crystal	symmetry	system	theory	result	experimental value
AlGaIn4N6	Cm, No. 8	-	PET-OMAD-S (machine-learned potential)	Hill shear modulus 67.72 GPa; E_Hill 176.5 GPa; maximum phonon frequency at Γ (simulation cell) 655.4 1/cm; mixing energy relative to Ga5AlN6 and In5AlN6 in the P31m structure -2.368 meV per atom; VRH Poisson's ratio 0.303; calculated Vickers hardness (empirical relation) 10.22 GPa	-
AuPtSn8	-	(010) thin film, ca. 12 Å thick, in the ordered crystal's own setting, outermost Sn sites occupied by Pb	GGA-PBE	workfunction 3.56 eV	-
Al2As3Ga	Immm, No. 71	(001) surface, film 16.8 angstroms in thickness	GGA-PBEsol	electronic DOS in a window of about ±0.2 eV centered on the Fermi energy 0.495 states/eV per atom	-
GaTe	-	2D slab	GGA-PBEsol	electron affinity χ 3.81 eV	-
ordered Hf0.25Ti0.75Si2	C2, No. 5	Al substituting for Si (Al_{Si}) (next to 2 Hf, 6 Si and 4 Ti), substituted fraction x = 1/24	GGA-PBE	electronic DOS in a window of about ±0.4 eV centered on the Fermi energy 0.264 states/eV per atom	-
Ag	Fm-3m, No. 225	(001) surface, film 8.1 angstroms in thickness	SCC-DFTB (tight binding)	computed E_gap 0.00 eV	bulk Ag (Fm-3m): band gap = 0 eV (a metal, no gap)
Bi2Te3	R-3m, No. 166	2D slab, thickness of 3 layers	PBE+D3(BJ)	IP 4.89 eV	Bi2Te3 (R-3m): ionisation energy = 5.3 eV (photoemission threshold)
ordered GaP0.2As0.8	R3m, No. 160	(11-20) surface, film 8.1 angstroms in thickness	LDA	IP 5.11 eV	-